Computed values

Crystal	System	Method	Remark	Mean O-site energy relative to the most stable form identified, over all O sites, +1 charge state [eV]	Energy standard deviation across all O sites, charge +1 [eV]
H at an interstitial site in low-density amorphous InGaZnO4, ρ = 4.75 g cm⁻³	168-atom sample no. 6	r²SCAN	a learned potential made the glass; not checked against measurements	0.95	0.42